When ScCu2InO4 (space group P-3m1) is calculated with PBE, the conduction-band effective mass is 0.49 m0.

When Al1 In1 O4 Zn1 (space group Imma) (uniaxial ε_[010] = -4.5%, ε_⊥ = 0) is calculated with r2SCAN, the conduction-band effective mass is 0.29 m0.

We ran WC on Cu3 Ga1 In2 O6 (space group P-3m1) and found that its conduction-band effective mass is 0.48 m0.

When Ga2ScAlO6 (space group P1) (+1.5% biaxial strain in the (100) plane) is calculated with LDA, the conduction-band effective mass is 0.34 m0.